When GaN: GaN with 1 F, 1 Mg and 2 H added, and 1 Ga and 1 N removed, in charge state +1, structure c75501 is calculated with r2SCAN meta-GGA, the energy from the start is -2.62 eV. When the beta-PdZn (101) surface in P4/mmm (sites: 1) is calculated with RPA, on RPBE's structures, the adsorption energy of H in the RPA is -0.23 eV. When Ti2OsAu2 in I4/mmm is calculated with r2SCAN+rVV10, the density is 14.40 g/cm³, the energy above competing phases is 107 meV/atom, the cohesive energy is 5.72 eV/atom and the states at Fermi level is 0.53 per eV per atom. When Pd8AuBi in P4/m is calculated with r2SCAN+rVV10, the calculated band gap is 0.00 eV. When the (10-10) surface of B4AsP3 in P3m1 is calculated with r2SCAN meta-GGA (remark: may be polar), the surface energy is 1.90 J/m². We ran r2SCAN meta-GGA on CaRu3C in Pm-3m and found that its net magnetic moment is 0.00 μB per atom. When Si: the Si(001) surface with 1 Cl, 1 Ge and 3 H added, structure 67f193 is calculated with PBEsol, the energy from the start is 0.70 eV. We ran B3LYP-D3(BJ) energies with OrbMol vibrations in transition-state theory and a hole-coating simulation on SiMe3(NCC(F)(F)F), 100 °C and found that its log10 of the slower surface's coated share is -10.7. When the Lu3Ta13Rh4 (001) surface in P4/mmm is calculated with r2SCAN meta-GGA, the surface energy is 1.85 J/m². We ran DFT (PBE) on Pd on Rh(100) (substrate temperature 450 K, deposition rate 0.125 ML/s) and found that its terrace barrier is 0.725 eV. When InP: the InP(110) surface with 2 O and 1 S added, structure e7112e is calculated with PBEsol, the energy from the start is 0.71 eV. When Li2PtSn in F-43m is calculated with r2SCAN meta-GGA, the volume is 15.7 Å³ per atom. When Zr3Cu4Si4 in Immm is calculated with DFT (PBEsol), the volume is 14.6 Å³ per atom. When TmNiBN in P4/nmm is calculated with r2SCAN meta-GGA, the formation energy is -1.27 eV per atom. We ran r2SCAN+rVV10 on Sr3Al2O5Cl2 in I4/mmm and found that its net magnetic moment is 0.00 μB per atom. We ran PBEsol on HfO2: the (−111) surface of monoclinic HfO2 with 2 F, 2 N, 1 O and 1 H added, structure a549ec and found that its energy from the start is 0.05 eV.